We ran DFT (PBEsol) on the (110) surface plane of LaYPdCu (space group F-43m) (film thickness 7.5 Å) and found that its surface energy is 1.0 J/m2.